First-principles data

| Crystal | Space group | Case | Method | Remark | Result | experimental value |
|---|---|---|---|---|---|---|
| Sc4AgZnGa2 | R-3m | neutral missing Sc atom (VSc) (8-fold site), simulation box of 32 atoms | r2SCAN+SOC | - | electronic density of states near the Fermi level (within about 0.4 eV) 0.649 states/eV per atom | - |
| La5Si3O | Fmmm | - | hybrid DFT (HSE06) | - | electronic density of states near the Fermi level (within about 0.4 eV) 0.649 states/eV per atom | - |
| Nb3B2 | P4/mbm | (101) surface, 5.8 Å film | r2SCAN+SOC | - | electronic density of states near the Fermi level (within about 0.2 eV) 0.606 states/eV per atom | - |
| ScTi2Pt9 | P4/mmm | - | DFT (r2SCAN) | - | unit cell dimension a 3.942 Å; lattice parameter c 11.84 Å | - |
| SrGaP | Pnma | (010) surface, 9.1 Å film | DFT (r2SCAN) | - | average nearest-neighbor distance 2.595 Å; z_max − z_min of the slab's atomic positions 7.055 Å; closest atom–atom distance 2.375 Å | - |
| Sn2InSbSe5 | Cmc2_1 | - | r2SCAN+rVV10 | - | calculated minimum vertical band gap 1.172 eV | - |
| Ca4AgCuN2 | Amm2 | (110) surface, 7.1 Å film | r2SCAN+SOC | doubtful: it includes the strain energy of another functional's geometry | surface energy γ 1.17 J m⁻² | - |
| La4CuZn | P4/mmm | - | hybrid DFT (HSE06) | - | electronic density of states near the Fermi level (within about 0.2 eV) 0.757 states/eV per atom | - |
| PtPdCu2 | - | (110)-oriented film, thickness of about 8 Å, with substitution of the outermost Cu by Ag | HSEsol | - | calculated bandgap energy 0.00 eV | - |
| EuTiO3Cl | - | (100)-oriented film, roughly 9 angstroms thick | DFT-PBEsol | - | unit cell dimension a 3.882 Å; lattice constant b 10.02 Å; average nearest-neighbor distance 2.063 Å; height difference Δz between the highest and lowest atoms 8.649 Å | - |
| β-NiB4O7 | - | Ge at the B position (GeB) (site 2 of 2), with 12.5% germanium | r2SCAN+rVV10 | - | total spin magnetic moment of the cell 3 μ_B; maximum spin magnetic moment on a single atom 1.409 μ_B | - |
| Mg5Au3 | I4/mcm | - | PET-OMat-S (machine-learned potential) | - | mean atomic volume 19.2 A^3/atom | - |
| Sr4Sn4O11 | Pm | - | r2SCAN+rVV10 | - | heat of formation -2.45 eV/atom | - |
| HfTe2Cl2 | C2/m | - | DFT-PBEsol | - | mean atomic volume 26.6 A^3/atom | - |
| Ti5Al2CN2 | R-3m | neutral missing Ti atom (VTi) (next to 3 C), simulation box of 40 atoms | DFT-PBEsol | - | electronic density of states near the Fermi level (within about 0.4 eV) 0.553 states/eV per atom | - |
| Mg3Y3CuZnGa | P3 | - | DFT (LDA) | - | electronic density of states near the Fermi level (within about 0.4 eV) 0.792 states/eV per atom | - |
| NbMo2Se4Te2 | - | Bi substituting for Mo (next to 6 Se) in a sheet, 1 in 6 | DFT (r2SCAN) | - | energy of substitution 3.18 eV | - |
| VMoMnFeAl | R3m | neutral missing Mn atom (Va_Mn), simulation box of 35 atoms | HSE12 | - | electronic density of states near the Fermi level (within about 0.4 eV) 0.381 states/eV per atom | - |
| ceria (CeO2) | Fm-3m | neutral O vacancy, 48-atom cell, O-rich | hybrid DFT (HSE06) | doubtful: it includes the strain energy of another functional's geometry | formation energy 4.39 eV | - |
| AlNbCN | P3m1 | (11-20) facet, slab thickness = 9.7 Å | hybrid DFT (HSE06) | - | electronic density of states near the Fermi level (within about 0.2 eV) 0.150 states/eV per atom | - |
| niobium metal (Nb) | Fd-3m | (111) facet, slab thickness = 15.4 Å | r2SCAN+SOC | - | surface energy γ 2.51 J m⁻² | Nb (Im-3m): mean surface energy = 2.1 J/m² (high temperature, near melting point) |
| Sr3LaPd4As4 | C2/m | - | vdW-DF | doubtful | electronic density of states near the Fermi level (within about 0.4 eV) 0.485 states/eV per atom | - |
| HfZrS2Te2 | - | Nb at the Hf position (NbHf) in a sheet, 1 in every 6 substituted | hybrid DFT (HSE06) | - | calculated E_LUMO − E_HOMO 0.000 eV | - |
| CaMgAl4 | F-43m | Cd at the Al position (CdAl), with 3.12% cadmium | HISS+SOC | - | electronic density of states near the Fermi level (within about 0.4 eV) 0.405 states/eV per atom | - |